First-principles data

* hexagonal gallium nitride, Sc_Ga-N_i complex, charge +2, spin 1/2, about Cs symmetry, nucleus: Ga with 4 N at 1.92 to 1.97 Å, 4.68 Å from the atom with the most spin, mean of 2 alike: r2SCAN on HSE06 geometries (remark: the sign means little, as η is near 1) ⁶⁹Ga quadrupole coupling constant -9.84 MHz
* beta-Ga2O3 (space group C2/m), Ca on Ga's site next to F on O's site, charge +1, spin 1/2, on the O site with 3 Ga at a mean 1.91 Å and the Ga site with 6 O at a mean 2.00 Å, about C1 symmetry, nucleus: Ga with 4 O at 1.80 to 1.90 Å, 1.9 Å from the atom with the most spin: DD-PBE0 on HSE06 geometries ⁶⁹Ga quadrupole coupling constant 35.9 MHz, net unpaired spin inside the atomic Voronoi polyhedron -0.005 electrons